Simulation summary

HSE06 on r2SCAN geometries gives an O atom (neighbours Ga at 1.86 Å (which has 3 O), Zn at 2.04 Å (5 O), Zn at 2.05 Å (4 O), Zn at 2.06 Å (5 O); 2.8 Å from the defect) at an O vacancy (charge +1; the missing O was bonded to 2 In and 1 Ga; nearest metals Ga at 1.8 Å, In at 2.4 Å, In at 3.0 Å, Zn at 3.1 Å and In at 3.4 Å) in InGaZnO$_4$ (amorphous, low density, 5.53 g/cm³) (remark: not checked against measurements; a learned potential made the glass; it may ionize in a larger cell; this form is never the stable one in HSE06) an A$_{iso}$(¹⁷O) of -87.0 MHz, a smallest-magnitude ¹⁷O A-tensor principal component of -74.0 MHz, a principal ¹⁷O hyperfine coupling constant of intermediate magnitude of -74.0 MHz and a largest-magnitude ¹⁷O A-tensor principal component of -115 MHz.